Crystal & Symmetry & Method & ΔH_f [eV atom⁻¹] \\
\hline
rhombohedral Sr3TeO6 & R-3 & r²SCAN & -2.54 \\
tetragonal CaMgSb & P4/nmm & r²SCAN+rVV10 & -0.72 \\
triclinic YAg8Ga7Te8S8 & P1 & HSEsol & -0.55 \\
beta-RhBi2 & - & r²SCAN+rVV10 & -0.21 \\